Simulation summary

tetragonal YAu2Si2 [I4/mmm, No. 139], neutral missing Y atom (v_{Y}), 25-atom host supercell, chemical potentials taken from the elemental phases by DFT (PBEsol) -> E_form 3.76 eV
monoclinic Cd3Zn5S5Se3 [Cm, No. 8], neutral missing Zn atom (v_{Zn}) (site 4 of 5), 32-atom host supercell, chemical potentials taken from the elemental phases by r2SCAN meta-GGA -> E_form 4.34 eV
orthorhombic Sc2IrPtIn4 [Amm2, No. 38], neutral Ir on the In site (Ir_{In}) (12-fold site), 24-atom host supercell, chemical potentials taken from the elemental phases by DFT (PBEsol) -> E_form 0.58 eV
Ba3Hg10In [C2/m], neutral Ba vacancy (18-fold site), 28-atom cell, from the pure elements by HSE06 hybrid DFT (remark: doubtful: it includes the strain energy of another functional's geometry) -> E_form 2.39 eV